At the TM level, CoCuAl (P21/m) (remark: doubtful: it includes the strain energy of another functional's geometry) shows a ΔH_f of -0.1 eV/atom.
According to r2SCAN, a neutral aluminum vacancy (V_{Al}) in tetragonal TaCu₂Al (P4/mmm, no. 123) (32-atom supercell) has an average nearest-neighbor outward relaxation at the defect site of -0.067 Å and a maximum change in position of a host atom of 0.076 Å.
At the r2SCAN level, a (010)-oriented surface of orthorhombic Ti₂CrCN₂ (Immm, no. 71) (8.3-Å-thick slab) shows a magnetic moment of 0.5 μ_B/atom.
According to HSE06, Sr2Ga3Al5 (C222) has a N(E) within ~0.4 eV of E_F of 0.211 states/eV per atom.
According to optPBE-vdW, a (100)-oriented surface of tetragonal ordered In₀.₆Ga₀.₄Sb (I4̄m2, no. 119) (6.7-Å-thick slab) has an IP of 4.7 eV.
According to r2SCAN, tetragonal ordered Rb₀.₅Na₀.₅CdBi (P4mm, no. 99) has a C44 of 4.37 GPa, a ν_H of 0.307, a polycrystalline P-wave velocity of 2.125 km/s, a S-wave velocity of the polycrystalline material of 1.122 km/s and a Debye temperature derived from elastic moduli of 114.8 K.
According to PBEsol, a neutral cadmium vacancy (V_{Cd}) (site 4 of 8) in monoclinic ordered CdSe₀.₆₂₅Te₀.₃₇₅ (Pm, no. 6) (32-site supercell, all Δμ = 0 relative to the elemental phases) has a formation energy of 2.7 eV.
According to r2SCAN+rVV10, a (101̄0)-oriented surface of hexagonal Hf₂Mn₃Ga (P6₃/mmc, no. 194) (12.7-Å-thick slab) has a N(E) within ~0.2 eV of E_F of 0.798 states/eV per atom, a spin polarisation near the Fermi level of -32.53 % and a maximum local spin moment of 4.019 μ_B.
According to optB88-vdW, a (001)-oriented surface of orthorhombic Cs₂PdH₂ (Pnnm, no. 58) (10.8-Å-thick slab) has a calculated E_g^dir of 1.549 eV.
According to r2SCAN, tetragonal SrTiSn₂O₆ (P4mm, no. 99) has a calculated energy gap of 1.5 eV.
According to r2SCAN, a neutral native aluminum interstitial (Alᵢ) in monoclinic ordered SrPtGa₀.₅Al₀.₅ (C2/c, no. 15) (24-atom supercell) has a N(E) within ~0.4 eV of E_F of 0.504 states/eV per atom.
According to HSE06, a neutral As vacancy (site 6 of 6) in Ga5Al3As6Sb2 (Pm) (32-atom cell, from the pure elements) (remark: doubtful: it includes the strain energy of another functional's geometry) has a formation energy of 3.8 eV.
At the SOGGA level, a (101̄0)-oriented surface of trigonal ordered Ta₀.₅Nb₀.₅W₂ (P3̄m1, no. 164) (11.7-Å-thick slab) (remark: doubtful) shows a N(E) within ~0.2 eV of E_F of 0.694 states/eV per atom.
At the PBEsol level, an antimony-for-germanium substitution (Sb_{Ge}) in orthorhombic Fe₂Co₅Ge (Pbam, no. 55) (1 of 4 replaced) (remark: doubtful: it relaxed to a cell whose proportions differ from the given one's by over 8%) shows a N(E) within ~0.4 eV of E_F of 0.991 states/eV per atom, a spin polarisation near the Fermi level of -15.48 %, a total spin magnetic moment of the cell of 43.1 μ_B and a maximum local spin moment of 2.578 μ_B.
At the r2SCAN level, a (110)-oriented surface of cubic BaSrIn (F4̄3m, no. 216) (8.6-Å-thick slab) shows a workfunction of 2.7 eV.
According to BEEF-vdW, an arsenic-for-antimony substitution (As_{Sb}) (site 1 of 2) in tetragonal Ca₈Sb₅Te (I4̄, no. 82) (1 of 10 replaced) (remark: doubtful: it includes the strain energy of another functional's geometry) has a substitutional energy of -0.2 eV.
According to r2SCAN, a gadolinium-for-lead substitution (Gd_{Pb}) in rock-salt lead telluride (Fm3̄m, no. 225) (1 of 16 replaced) (remark: doubtful) has a substitutional energy of -2.1 eV.
According to PBEsol, a neutral mercury vacancy (V_{Hg}) (next to 3 S and 1 Te) in trigonal ordered Cd₀.₅Hg₀.₅S₀.₂₅Te₀.₇₅ (P3m1, no. 156) (32-site supercell, all Δμ = 0 relative to the elemental phases) has a formation energy of 1.5 eV.
According to r2SCAN, a (001)-oriented surface of monoclinic Ca₂WO₅ (C2, no. 5) (16.1-Å-thick slab) has an E_vac − E_CBM of 1.7 eV.
At the LDA level, a neutral sulfur-on-selenium antisite (S_{Se}) (site 1 of 2) in monoclinic Se₂S (P2₁, no. 4) (48-atom supercell) shows a calculated largest energy gap near the Fermi level of 1.312 eV and a calculated HOMO-LUMO gap of 1.312 eV.
According to r2SCAN, a cadmium-for-magnesium substitution (Cd_{Mg}) (next to 4 Ir and 10 Mg) in trigonal Mg₆Ir₂Ag (P3̄m1, no. 164) (1 of 24 replaced) has a substitutional energy of 0.2 eV.
At the mBEEF level, HfPtCd (P21/m) shows a N(E) within ~0.4 eV of E_F of 0.459 states/eV per atom.
According to SOGGA, a (110)-oriented surface of cubic TiWMoAl (F4̄3m, no. 216) (4.4-Å-thick slab) has a workfunction of 4.5 eV.
At the PBEsol level, a (112̄0)-oriented surface of trigonal Eu₂H₃Br (P3̄m1, no. 164) (5.9-Å-thick slab) shows a film thickness measured between the outermost atomic centers of 4.159 Å and a minimum atomic pair distance r_min of 2.155 Å.
According to PBEsol, neutral hydrogen at an interstitial site (Hᵢ) in rhombohedral La₆Ir₂PtNi (R3, no. 146) (30-site supercell, all Δμ = 0 relative to the elemental phases) has a formation energy of -0.7 eV.
According to HSE06, a tantalum-for-yttrium substitution (Ta_{Y}) (13-fold site) in orthorhombic Y₆Co₂Zn (Immm, no. 71) (1 of 24 replaced) has a N(E) within ~0.4 eV of E_F of 0.713 states/eV per atom.
At the r2SCAN level, tetragonal Sr₂Ir₄CuSb₃ (P4̄m2, no. 115) shows a unit-cell edge length a of 4.368 Å, a lattice parameter c of 10.96 Å, a ρ_calc of 10.90 g/cm³, an average nearest-neighbor distance of 2.748 Å and a mean Sr–neighbor distance (16 nearest neighbors) of 3.428 Å.
At the SG4 level, a (100)-oriented surface of monoclinic SrRhBi (P2₁/m, no. 11) (10.9-Å-thick slab) shows a workfunction of 3.0 eV.
According to AM05, a (110)-oriented surface of tetragonal CoPt₂Pd₂ (I4/mmm, no. 139) (5.7-Å-thick slab) has a magnetic moment of 0.6 μ_B/atom.
According to PBEsol, a silicon-for-germanium substitution (Si_{Ge}) in monoclinic ordered InSn₀.₅Ge₀.₅Te₂ (P2/m, no. 10) (1 of 4 replaced) has a substitutional energy of 0.6 eV.
At the PET-MAD-S 1.6 (machine-learned potential) level, a neutral zinc-on-magnesium antisite (Zn_{Mg}) in orthorhombic Sr₅MgZn₂ (Fmmm, no. 69) (32-site supercell, all Δμ = 0 relative to the elemental phases) shows a formation energy of -0.2 eV.
At the r2SCAN+SOC level, a (100)-oriented surface of tetragonal MoAl (P4/nmm, no. 129) (6.4-Å-thick slab) shows a surface formation energy of 2.7 J m-2.